Computed values

1. the aqueous cleavage of the Sn-O bond of Sn(OH)3-OSn(OH)3 (a cluster model of SnO2) by acid hydrolysis with H3O⁺, 2 further explicit waters, etchant at 1 mol/L, hydrolysis: LC-ωPBE-D3(BJ)/SMD//B3LYP-D4 (remark: this method missed its lab check; the metal has fewer neighbors than in many solids, so may react far more easily than its film; the metal may hold too few waters; ωB97M-V's barriers on metals are below measured ones; forms with a further bridge, which can be much lower, were left out) Gibbs energy barrier at 25 °C (largest rise from the reactants or any minimum reached first) 55.6 kJ/mol, log10 of the Eyring rate per bond in s⁻¹ (25 °C, 1 mol/L of etchant) 3.0
2. SiO$_{2}$ etching by aqueous OH⁻ plus N(CH$_{3}$)$_{4}$⁺ (cluster SiF$_{3}$-OSi(OH)$_{3}$, Si-O bond broken), explicit solvation by 3 extra waters, 1 molar etchant in preassociated form, associative channel, distinct from the lowest channel identified: ωB97M-V/C-PCM//B3LYP-D4 (remark: this method missed its lab check) Gibbs energy barrier at 25 °C (largest rise from the reactants or any minimum reached first) 79.5 kJ/mol
3. the aqueous cleavage of the Si-O bond of Si(OH)3-OSi(OH)3 (a cluster model of SiO2) by OH⁻, 1 further explicit water, etchant at 1 mol/L, associative path: ωB97M-V/C-PCM//B3LYP-D4 (remark: this method missed its lab check; with so few waters the separated reactants lie too high, so the etchant seems too reactive) Gibbs energy barrier at 25 °C (largest rise from the reactants or any minimum reached first) 50.3 kJ/mol, log10 of the Eyring rate per bond in s⁻¹ (25 °C, 1 mol/L of etchant) 4.0
4. the aqueous cleavage of the Ge-Ge bond of GeH3-GeH3 (a cluster model of germanium) by water, 3 further explicit waters, in pure water, an alternative to the lowest path found, direct path with no adduct: r²SCAN-D4/SMD//B3LYP-D4 (remark: this method missed its lab check; ωB97M-V's barriers for Ge and SiGe are far above those from measured etch rates) Gibbs energy barrier at 25 °C (largest rise from the reactants or any minimum reached first) 157.1 kJ/mol
5. Ge–Ge bond scission by aqueous OH⁻ in GeH(SiH$_{3}$)$_{2}$-GeH$_{3}$ (SiGe cluster model), 3 additional explicit water molecules, 1 M etchant, direct pathway without adduct formation: ωB97M-V/C-PCM//B3LYP-D4 (remark: this method missed its lab check; ωB97M-V's barriers for Ge and SiGe are far above those from measured etch rates) Gibbs energy barrier at 25 °C (largest rise from the reactants or any minimum reached first) 105.9 kJ/mol, log10 of the Eyring rate per bond in s⁻¹ (25 °C, 1 mol/L of etchant) -5.8
6. hydrolysis of the Si–N bond in the silicon nitride cluster model Si(NH$_{2}$)$_{2}$F-NHSiH$_{3}$ by water in aqueous solution, 6 additional explicit water molecules, pure water, associative pathway, not the lowest one found: r²SCAN-D4/SMD//B3LYP-D4 (remark: this method missed its lab check; ωB97M-V's Si-N barriers are far below those from measured etch rates) Gibbs energy barrier at 25 °C (largest rise from the reactants or any minimum reached first) 50.5 kJ/mol
7. aqueous cleavage of the Si-O bond of Si(OCH3)2(CH=CH2)-OCH3 by OH⁻, 1 M etchant, 3 more waters treated explicitly, associative channel: r²SCAN-D4/SMD//B3LYP-D4 (remark: this method missed its lab check) Gibbs energy barrier at 25 °C (largest rise from the reactants or any minimum reached first) 65.6 kJ/mol, log10 of the Eyring rate per bond in s⁻¹ (25 °C, 1 mol/L of etchant) 1.3
8. Si–N bond cleavage by aqueous NH$_{2}$O⁻ in the silicon nitride cluster model SiF$_{3}$-NHSiH$_{3}$, 3 additional explicit H₂O, etchant at 1 mol L⁻¹, alternative pathway (associative) rather than the lowest found: LC-ωPBE-D3(BJ)/SMD//B3LYP-D4 (remark: this method missed its lab check; rough, as a constrained structure stands in for a saddle; ωB97M-V's Si-N barriers are far below those from measured etch rates) Gibbs energy barrier at 25 °C (largest rise from the reactants or any minimum reached first) 40.5 kJ/mol
9. hydrolysis of the Si–N bond in the silicon nitride cluster model Si(NH$_{2}$)$_{3}$-NH$_{2}$ by water in aqueous solution, 3 additional explicit water molecules, pure water, associative pathway, not the lowest one found: PBE0-D3(BJ)/SMD//B3LYP-D4 (remark: this method missed its lab check; ωB97M-V's Si-N barriers are far below those from measured etch rates) Gibbs energy barrier at 25 °C (largest rise from the reactants or any minimum reached first) 71.1 kJ/mol
10. Ta-N scission by OH⁻ at an oxidized Ta nitride surface (aqueous, cluster model TaO(OH)$_{2}$-NHTaO(OH)$_{2}$), 3 additional explicit water molecules, 1 M etchant, hydrolysis: ωB97M-V/C-PCM//B3LYP-D4 (remark: this method missed its lab check; the metal has fewer neighbors than in many solids, so may react far more easily than its film; the metal may hold too few waters; ωB97M-V's barriers on metals are below measured ones; forms with a further bridge, which can be much lower, were left out) Gibbs energy barrier at 25 °C (largest rise from the reactants or any minimum reached first) 26.5 kJ/mol, log10 of the Eyring rate per bond in s⁻¹ (25 °C, 1 mol/L of etchant) 8.2
11. wet-etch step in which H$_{3}$PO$_{4}$ in water breaks the In-N bond of the InN cluster model In(OH)$_{2}$(H$_{2}$O)-NH$_{2}$, explicit solvation by 3 further H2O, 1 mol dm⁻³ etchant, mechanism in which the metal first coordinates the new ligand: PBE0-D3(BJ)/SMD//B3LYP-D4 (remark: this method missed its lab check; the metal has fewer neighbors than in many solids, so may react far more easily than its film; the metal may hold too few waters; ωB97M-V's barriers on metals are below measured ones) Gibbs energy barrier at 25 °C (largest rise from the reactants or any minimum reached first) 59.7 kJ/mol, log10 of the Eyring rate per bond in s⁻¹ (25 °C, 1 mol/L of etchant) 2.3
12. Si–O bond-breaking reaction of the SiO$_{2}$ model cluster Si(OSiH$_{3}$)$_{3}$-OH with HF and HCl in water, explicit solvation by 3 extra waters, 1 molar etchant in preassociated form, associative channel, distinct from the lowest channel identified: ωB97M-V/C-PCM//B3LYP-D4 (remark: this method missed its lab check) Gibbs energy barrier at 25 °C (largest rise from the reactants or any minimum reached first) 73.4 kJ/mol